1. stishovite (silica) [#136]: DFT (PBEsol) (remark: doubtful: it includes the strain energy of another functional's geometry) relative energy E_rel (reference: I-42d structure) 66.68 meV per atom